Compound	Method	Remark	Result
glassy As0.27Te0.29Se0.17S0.27	r²SCAN+rVV10	a learned potential made the glass; this method failed its lab check; its conductivities tend to be low	Allen–Feldman thermal conductivity κAF at T = 100 K 0.125 W/mK; Allen–Feldman thermal conductivity κAF at T = 150 K 0.131 W/mK; Allen–Feldman thermal conductivity κAF at T = 200 K 0.133 W/mK; Allen–Feldman thermal conductivity κAF at T = 250 K 0.135 W/mK; Allen–Feldman thermal conductivity κAF at T = 400 K 0.136 W/mK; Allen–Feldman thermal conductivity κAF at T = 500 K 0.137 W/mK
amorphous Hf78Sc22 oxide	r²SCAN+rVV10	a learned potential made the glass; this method failed its lab check; its conductivities tend to be low	Allen–Feldman thermal conductivity κAF at T = 600 K 1.00 W/mK
glassy Sn0.39Al0.31Ga0.3O1.695	r²SCAN+rVV10	a learned potential made the glass; this method failed its lab check; its conductivities tend to be low	Allen–Feldman thermal conductivity κAF at T = 600 K 1.03 W/mK
amorphous Si31Ge20Te49	r²SCAN+rVV10	a learned potential made the glass; this method failed its lab check; its conductivities tend to be low	Allen–Feldman thermal conductivity κAF at T = 600 K 0.143 W/mK
glassy zirconium yttrium oxynitride (Y/(Zr+Y) = 0.46, N/(N+O) = 0.05)	r²SCAN+rVV10	a learned potential made the glass; this method failed its lab check; its conductivities tend to be low	Allen–Feldman thermal conductivity κAF at T = 600 K 1.08 W/mK
glassy Hf0.58Si0.42O2	r²SCAN+rVV10	a learned potential made the glass; this method failed its lab check; its conductivities tend to be low	Allen–Feldman thermal conductivity κAF at T = 600 K 0.774 W/mK
glassy B0.69Ca0.31O1.345	r²SCAN+rVV10	a learned potential made the glass; this method failed its lab check; its conductivities tend to be low	Allen–Feldman thermal conductivity κAF at T = 100 K 0.411 W/mK; Allen–Feldman thermal conductivity κAF at T = 150 K 0.538 W/mK; Allen–Feldman thermal conductivity κAF at T = 200 K 0.622 W/mK; Allen–Feldman thermal conductivity κAF at T = 250 K 0.683 W/mK; Allen–Feldman thermal conductivity κAF at T = 400 K 0.802 W/mK; Allen–Feldman thermal conductivity κAF at T = 500 K 0.852 W/mK
amorphous Sb57Se43	r²SCAN+rVV10	a learned potential made the glass; this method failed its lab check; its conductivities tend to be low	Allen–Feldman thermal conductivity κAF at T = 600 K 0.178 W/mK
amorphous As33Ga12Se55	r²SCAN+rVV10	a learned potential made the glass; this method failed its lab check; its conductivities tend to be low	Allen–Feldman thermal conductivity κAF at T = 100 K 0.145 W/mK; Allen–Feldman thermal conductivity κAF at T = 150 K 0.155 W/mK; Allen–Feldman thermal conductivity κAF at T = 200 K 0.160 W/mK; Allen–Feldman thermal conductivity κAF at T = 250 K 0.162 W/mK; Allen–Feldman thermal conductivity κAF at T = 400 K 0.165 W/mK; Allen–Feldman thermal conductivity κAF at T = 500 K 0.165 W/mK
glassy Zn0.7Zr0.22In0.08O1.26	r²SCAN+rVV10	a learned potential made the glass; this method failed its lab check; its conductivities tend to be low	Allen–Feldman thermal conductivity κAF at T = 600 K 0.955 W/mK
glassy Ge0.15P0.12Se0.73	r²SCAN+rVV10	a learned potential made the glass; this method failed its lab check; its conductivities tend to be low	Allen–Feldman thermal conductivity κAF at T = 100 K 0.127 W/mK; Allen–Feldman thermal conductivity κAF at T = 150 K 0.134 W/mK; Allen–Feldman thermal conductivity κAF at T = 200 K 0.137 W/mK; Allen–Feldman thermal conductivity κAF at T = 250 K 0.138 W/mK; Allen–Feldman thermal conductivity κAF at T = 400 K 0.140 W/mK; Allen–Feldman thermal conductivity κAF at T = 500 K 0.141 W/mK
glassy As0.35Sb0.31Se0.34	r²SCAN+rVV10	a learned potential made the glass; this method failed its lab check; its conductivities tend to be low	Allen–Feldman thermal conductivity κAF at T = 100 K 0.143 W/mK; Allen–Feldman thermal conductivity κAF at T = 150 K 0.151 W/mK; Allen–Feldman thermal conductivity κAF at T = 200 K 0.154 W/mK; Allen–Feldman thermal conductivity κAF at T = 250 K 0.156 W/mK; Allen–Feldman thermal conductivity κAF at T = 400 K 0.157 W/mK; Allen–Feldman thermal conductivity κAF at T = 500 K 0.158 W/mK
amorphous Si88H12 at 2.099 g/cm³	r²SCAN+rVV10	a learned potential made the glass; this method failed its lab check; its conductivities tend to be low	Allen–Feldman thermal conductivity κAF at T = 600 K 0.693 W/mK
glassy In0.39Sn0.39Ge0.22O1.805	r²SCAN+rVV10	a learned potential made the glass; this method failed its lab check; its conductivities tend to be low	Allen–Feldman thermal conductivity κAF at T = 100 K 0.415 W/mK; Allen–Feldman thermal conductivity κAF at T = 150 K 0.546 W/mK; Allen–Feldman thermal conductivity κAF at T = 200 K 0.636 W/mK; Allen–Feldman thermal conductivity κAF at T = 250 K 0.698 W/mK; Allen–Feldman thermal conductivity κAF at T = 400 K 0.796 W/mK; Allen–Feldman thermal conductivity κAF at T = 500 K 0.825 W/mK
amorphous Ti88Zr12 oxide	r²SCAN+rVV10	a learned potential made the glass; this method failed its lab check; its conductivities tend to be low	Allen–Feldman thermal conductivity κAF at T = 600 K 1.43 W/mK
glassy Sb0.21Te0.18S0.61	r²SCAN+rVV10	a learned potential made the glass; this method failed its lab check; its conductivities tend to be low	Allen–Feldman thermal conductivity κAF at T = 600 K 0.174 W/mK